Relaxed structures from a DFT study of one Re atom on free-standing monolayer 1H-NbS2 with two S vacancies, one in each face and as close as they can be

They can include metastable forms and reference structures, such as a clean host or a free molecule. Learned potentials proposed many of the starting structures, and made any amorphous part.

A slab (Nb16ReS30, net moment 2 μB), relaxed in rev-vdW-DF2:
47
Lattice="13.3287 0 0 -6.6643 11.543 0 0 0 17" pbc="T T F"
S 4.724 8.474 6.658
S -4.736 8.685 6.796
S -1.614 3.05 6.888
S 6.681 5.676 6.938
S 3.356 11.537 6.876
S 8.322 2.85 7.043
S 3.265 5.633 7.015
S -3.32 5.833 7
S -0.004 5.804 7.038
S 1.619 8.653 7.022
S 6.695 0.051 7.123
S 4.954 2.814 7.139
S -1.614 8.717 7.079
S 3.195 0.053 7.236
S 1.578 2.685 7.207
Nb 6.564 9.193 7.895
Nb 11.612 1.116 8.29
Nb 9.979 3.891 8.526
Nb 4.995 6.641 8.458
Nb 8.255 6.763 8.476
Nb 3.357 9.624 8.473
Nb 8.47 0.95 8.613
Nb 0.018 3.931 8.621
Nb 6.681 3.859 8.617
Nb 1.675 6.722 8.603
Nb -1.673 6.775 8.614
Nb -3.279 9.643 8.649
Nb 5.045 0.925 8.733
Nb 3.295 3.834 8.685
Nb 0.064 9.647 8.657
Nb 1.594 0.917 8.98
Re 6.163 10.796 9.708
S 5.042 8.621 9.946
S 11.657 2.867 10.039
S 8.077 8.993 9.975
S 8.393 2.881 10.141
S 6.676 5.813 10.096
S 9.934 5.852 10.1
S 1.779 8.685 10.142
S 6.813 0.03 10.222
S 5.013 2.886 10.218
S -0.001 5.82 10.198
S 3.378 5.796 10.153
S -1.645 8.696 10.213
S 3.815 11.466 10.16
S 1.608 2.896 10.323
S -3.316 11.528 10.342

A slab (Nb16ReS30, net moment 2 μB), relaxed in rev-vdW-DF2:
47
Lattice="13.3287 0 0 -6.6643 11.543 0 0 0 17" pbc="T T F"
S -1.627 2.899 6.949
S 1.616 2.925 6.924
S 4.971 2.873 6.931
S 8.361 2.868 6.934
S -3.319 5.773 6.889
S 3.314 5.782 6.896
S 6.661 5.802 6.93
S -4.951 8.68 6.912
S 4.938 8.681 6.924
S -3.329 11.49 6.912
S 0.005 11.53 6.889
S 3.34 11.503 6.949
S -0.004 5.8 6.982
S -1.638 8.641 6.97
S 1.639 8.646 6.982
Nb 5.065 0.938 8.479
Nb 8.255 0.945 8.494
Nb 1.788 1.03 8.468
Nb 11.54 1.033 8.545
Nb 6.676 3.842 8.48
Nb -0.007 3.864 8.53
Nb 3.354 3.911 8.483
Nb 9.974 3.921 8.494
Nb -1.71 6.717 8.529
Nb 1.697 6.715 8.533
Nb 4.955 6.683 8.482
Nb 8.385 6.687 8.479
Nb 6.666 9.479 8.467
Nb -3.318 9.611 8.509
Nb 3.314 9.617 8.53
Nb -0.008 9.664 8.529
Re -6.637 11.527 9.772
S 4.988 2.881 10.025
S 8.335 2.883 10.042
S 6.663 5.783 10.025
S 3.34 0.022 10.074
S 6.655 0.022 10.111
S 9.96 0.014 10.108
S 1.686 2.887 10.078
S 11.632 2.91 10.108
S -0.007 5.788 10.089
S 3.345 5.764 10.101
S 9.972 5.769 10.111
S 5.007 8.639 10.078
S 8.315 8.639 10.073
S -1.667 8.657 10.084
S 1.648 8.654 10.089

A slab (Nb16ReS30, net moment 2 μB), relaxed in rev-vdW-DF2:
47
Lattice="13.3287 0 0 -6.6643 11.543 0 0 0 17" pbc="T T F"
S -1.684 3.219 6.655
S 3.227 11.312 6.798
S 1.653 2.878 6.884
S 8.239 2.927 6.941
S -3.22 11.423 6.891
S 4.97 2.921 7.045
S 0.022 5.825 7.021
S 9.903 5.903 7.014
S -1.633 8.653 7.044
S 0.048 11.513 7.004
S 3.364 5.732 7.124
S 6.628 5.852 7.141
S 1.7 8.591 7.083
S 5.115 8.759 7.248
S 8.205 8.838 7.209
Nb 11.346 1.269 7.898
Nb 1.823 0.941 8.297
Nb 5.042 0.963 8.528
Nb 8.401 1.023 8.476
Nb -0.013 3.832 8.474
Nb 9.93 3.903 8.455
Nb 3.26 3.748 8.618
Nb 6.658 3.832 8.619
Nb -1.68 6.73 8.599
Nb -3.269 9.572 8.623
Nb 0.048 9.617 8.614
Nb 1.66 6.67 8.658
Nb 4.95 6.711 8.737
Nb 8.336 6.787 8.689
Nb 3.329 9.578 8.658
Nb 6.668 9.709 8.988
Re -0.391 0.817 9.712
S 3.321 0.026 10.047
S 10.421 0.061 9.98
S 11.613 2.873 9.95
S 6.768 0.024 10.099
S 4.963 2.841 10.146
S 8.363 2.864 10.094
S -0.032 5.67 10.142
S 1.358 2.522 10.163
S 3.285 5.642 10.226
S 9.995 5.722 10.151
S 6.664 5.765 10.223
S -1.621 8.639 10.19
S 1.692 8.626 10.215
S -4.955 8.707 10.331
S 4.978 8.657 10.345

A slab (Nb16ReS30, net moment 2 μB), relaxed in rev-vdW-DF2:
47
Lattice="13.3287 0 0 -6.6643 11.543 0 0 0 17" pbc="T T F"
S 8.388 3.097 6.167
S -0.168 11.446 6.211
S -1.47 2.765 6.34
S 3.192 0.044 6.411
S 1.744 2.914 6.441
S 5.003 2.957 6.382
S -3.279 5.77 6.374
S -1.689 8.64 6.421
S 0.091 5.815 6.453
S 3.388 5.884 6.466
S 6.677 5.882 6.456
S 8.203 8.785 6.496
S 1.816 8.766 6.651
S 5.012 8.828 6.692
S 10.186 0.016 7.128
Nb 8.085 1.159 7.462
Nb 4.977 1.008 7.897
Re 12.225 1.05 7.872
Nb 10.137 3.829 7.874
Nb 6.708 3.893 7.922
Nb 1.588 1.051 8.023
Nb 0.063 3.842 7.976
Nb 3.411 3.955 7.998
Nb -1.652 6.694 7.981
Nb 8.432 6.724 7.989
Nb -0.057 9.63 7.98
Nb -3.35 9.67 7.987
Nb 1.732 6.721 8.086
Nb 5.034 6.761 8.092
Nb 6.71 9.789 8.142
Nb 3.392 9.576 8.507
S 6.755 0.07 9.356
S 8.456 2.78 9.399
S 3.31 0.065 9.526
Nb 10.075 0.939 9.477
S 5.067 2.892 9.493
S 10.05 5.655 9.522
S -1.685 8.649 9.541
S -1.491 2.645 9.583
S 1.745 2.906 9.554
S 0.01 5.742 9.569
S 6.764 5.744 9.552
S -4.968 8.697 9.583
S 3.392 5.782 9.651
S 1.482 8.605 9.699
S 5.279 8.626 9.75
S 3.354 10.689 10.833

A slab (Nb16ReS30, net moment 2 μB), relaxed in rev-vdW-DF2:
47
Lattice="13.3287 0 0 -6.6643 11.543 0 0 0 17" pbc="T T F"
S 9.833 0.065 6.626
S 11.645 2.853 6.633
S 4.836 8.643 6.554
S 1.655 2.828 6.717
S -0.008 5.79 6.731
S 3.366 5.774 6.742
S 1.556 8.662 6.724
S 6.51 0.032 6.789
S 8.247 2.904 6.783
S 9.921 5.824 6.808
S 4.958 2.839 6.858
S 6.695 5.848 6.855
S -1.738 8.633 6.881
S -3.4 11.446 6.866
S 8.134 8.889 7.463
Re 6.106 10.192 7.791
Nb 11.561 0.868 8.137
Nb 1.571 0.938 8.215
Nb -0.073 3.822 8.237
Nb 3.252 9.695 8.186
Nb 8.194 0.946 8.313
Nb 9.995 3.841 8.273
Nb 3.312 3.903 8.338
Nb 1.688 6.74 8.288
Nb 5.001 6.804 8.303
Nb 4.909 0.901 8.444
Nb 6.628 3.876 8.392
Nb -1.655 6.634 8.364
Nb -0.018 9.672 8.364
Nb 8.38 6.667 8.548
Nb -3.176 9.607 8.618
S 5.191 9.004 9.661
S 9.985 0.045 9.788
S 1.592 2.8 9.792
S 11.719 2.755 9.79
S 1.733 8.675 9.84
Nb -5.796 10.075 9.79
S 4.925 2.889 9.931
S 8.329 2.874 9.869
S 0.066 5.7 9.861
S 3.362 5.834 9.88
S 6.62 0.01 9.971
S 10.084 5.591 9.974
S 6.598 5.827 9.982
S -1.486 8.549 9.997
S 2.964 -0.001 10.108
S -4.499 8.244 10.446

A slab (Nb16ReS30, net moment 2 μB), relaxed in rev-vdW-DF2:
47
Lattice="13.3287 0 0 -6.6643 11.543 0 0 0 17" pbc="T T F"
S -1.667 3.038 6.733
S 1.66 3.05 6.734
S -3.243 11.356 6.804
S 3.235 11.357 6.802
S 5.017 2.937 6.948
S 8.307 2.935 6.946
S -0.005 11.505 6.936
S -0.006 5.803 6.982
S 3.388 5.809 7.036
S 9.93 5.803 7.039
S -1.667 8.603 7.019
S 1.659 8.604 7.014
S 6.663 5.851 7.087
S 5.093 8.765 7.143
S 8.228 8.766 7.141
Nb 1.89 1.125 8.095
Nb 11.438 1.11 8.101
Nb 4.993 0.989 8.44
Nb 8.333 0.994 8.435
Nb -0.008 3.824 8.452
Nb 3.314 3.813 8.513
Nb 10.028 3.804 8.513
Nb 6.659 3.855 8.566
Nb -1.674 6.682 8.588
Nb 1.669 6.687 8.586
Nb -3.315 9.592 8.58
Nb -0.002 9.591 8.553
Nb 3.303 9.591 8.579
Nb 4.971 6.757 8.664
Nb 8.353 6.763 8.665
Nb 6.661 9.686 8.863
Re 0.009 0.762 9.668
S 6.664 0.028 10.028
S 3.251 0.059 9.963
S 10.072 0.051 9.959
S 1.579 2.729 10.038
S 11.753 2.716 10.044
S 8.35 2.848 10.069
S 4.976 2.851 10.073
S -0.002 5.667 10.11
S 3.313 5.696 10.149
S 10.005 5.689 10.149
S -1.657 8.631 10.141
S 1.65 8.631 10.145
S 6.663 5.769 10.178
S -4.978 8.715 10.267
S 4.968 8.714 10.263

A slab (Nb16ReS30, net moment 2 μB), relaxed in rev-vdW-DF2:
47
Lattice="13.3287 0 0 -6.6643 11.543 0 0 0 17" pbc="T T F"
S -1.677 3.121 6.516
S 1.631 2.914 6.736
S 8.223 2.907 6.736
S 0.001 5.893 6.819
S 9.863 5.921 6.803
S 3.172 11.399 6.839
S -3.309 11.497 6.809
S -0.074 11.533 6.773
S 4.924 2.862 6.872
S 3.319 5.834 6.928
S 6.56 5.821 6.941
S -1.72 8.699 6.894
S 1.739 8.698 7.011
S 8.069 8.872 7.164
S 5.019 8.725 7.272
Re 6.689 10.916 7.629
Nb 11.461 1.177 7.839
Nb 9.892 3.907 8.234
Nb 1.745 0.997 8.257
Nb 8.155 0.996 8.286
Nb -0.048 3.922 8.285
Nb 5.011 0.937 8.417
Nb 3.286 3.87 8.413
Nb 6.611 3.88 8.41
Nb -1.747 6.726 8.392
Nb -0.026 9.675 8.448
Nb 1.635 6.726 8.494
Nb 8.256 6.662 8.526
Nb -3.332 9.628 8.51
Nb 4.91 6.629 8.641
Nb 3.3 9.631 8.72
Nb 6.584 9.062 9.352
S 11.564 2.828 9.694
S 5.409 11.223 9.659
S 8.361 2.829 9.867
S 1.497 2.852 9.891
S 3.244 0.041 9.981
S 6.695 0.049 9.998
S 4.918 2.852 9.959
S -0.086 5.722 9.953
S 9.981 5.672 9.959
S -1.647 8.633 9.998
S 3.197 5.639 10.095
S 6.65 5.644 10.113
S 1.559 8.652 10.085
S -4.728 8.497 10.356
S 4.629 8.353 10.485

A slab (Nb16ReS30, net moment 2 μB), relaxed in rev-vdW-DF2:
47
Lattice="13.3287 0 0 -6.6643 11.543 0 0 0 17" pbc="T T F"
S 1.598 2.89 6.677
S -3.325 11.524 6.657
S 6.804 0.024 6.779
S 5.002 2.881 6.782
S -0.011 5.814 6.802
S 3.367 5.791 6.848
S -1.656 8.691 6.787
S 3.804 11.46 6.839
S 8.382 2.877 6.859
S 6.665 5.809 6.904
S 9.923 5.848 6.9
S 1.769 8.679 6.859
S 11.646 2.863 6.96
S 8.065 8.993 7.025
S 5.031 8.615 7.055
Re 6.151 10.789 7.291
Nb 1.583 0.91 8.018
Nb 5.035 0.92 8.266
Nb 3.283 3.828 8.316
Nb -3.289 9.638 8.35
Nb 0.054 9.641 8.343
Nb 8.458 0.946 8.387
Nb 0.007 3.926 8.379
Nb 6.67 3.854 8.383
Nb 1.663 6.717 8.398
Nb -1.683 6.769 8.386
Nb 9.969 3.887 8.474
Nb 4.983 6.635 8.543
Nb 8.244 6.759 8.524
Nb 3.346 9.62 8.528
Nb 11.602 1.111 8.707
Nb 6.554 9.187 9.105
S 3.184 0.048 9.763
S 1.567 2.678 9.793
S 6.685 0.046 9.877
S 4.944 2.809 9.862
S -1.625 8.712 9.921
S 8.311 2.845 9.957
S 3.254 5.627 9.986
S -3.331 5.828 10
S -0.015 5.798 9.963
S 1.609 8.648 9.978
S -1.626 3.045 10.111
S 6.671 5.672 10.062
S 3.346 11.534 10.123
S -4.747 8.681 10.204
S 4.714 8.468 10.343
